Simulation summary

Compound; Space group; System; Method; Remark; Result
AuCrS₂(112̄0); R3̄m, No. 166; 5.3 Å film; PBE; -; magnetization M 0.75 μB per atom
O₅Ta₂; Pbam, No. 55; substitutional zirconium on the tantalum site, 1 in 8; PBEsol; -; substitutional energy 0.90 eV
ordered In₀.₅Ga₀.₅As₀.₅Sb₀.₅; R3m, No. 160; -; SevenNet-0 (machine-learned potential); -; volume 29.8 Å3/atom
GeSb₂Te₄; R3m, No. 160; -; rev-vdW-DF2; -; volume 31.2 Å3/atom
3R-MoTe₂; R3m, No. 160; atomically thin sheet, 2 layers; rVV10; -; energy of cleavage 0.46 J/m2
Fe₂Ni(101̄0); P3̄m1, No. 164; 3.5 Å film; PBEsol; doubtful: it includes the strain energy of another functional's geometry; specific surface energy 2.55 J/m2
MoRu; P-6m2; (11-20) surface, 8.2 Å film; PBEsol; -; specific surface energy 2.93 J/m2
Cl₆Cs₂Pt; Fm3̄m, No. 225; substitutional tellurium on the chlorine site, 1 in 24; PBE; -; "total spin moment m_s of the cell 1 Bohr magnetons; largest single-site spin moment (m_max) 0.385 Bohr magnetons"
AgIO₄(100); I4̄2m, No. 121; 13.0 Å film; PBEsol; -; EA 6.61 eV
cubic Ca₃Cl₃P; -; substitutional germanium on the phosphorus site, 1 in 4; MACE-MPA-0 (machine-learned potential); -; substitutional energy 2.20 eV
ordered Ge₀.₇₅Sn₀.₂₅(112̄0); P3m1, No. 156; 8.3 Å film, hydrogen-capped; PBEsol; -; ionization potential 4.62 eV
SSb₂SeTe; R3m, No. 160; -; PET-MAD-S 1.6+D3(BJ) (machine-learned potential); -; "modulus of rigidity (Hill average) 19.83 GPa; VRH-averaged elastic modulus E 50.56 GPa; elastic stiffness constant C11 76.90 GPa; elastic stiffness constant C12 27.01 GPa; elastic stiffness constant C13 24.53 GPa; elastic stiffness constant C33 44.00 GPa"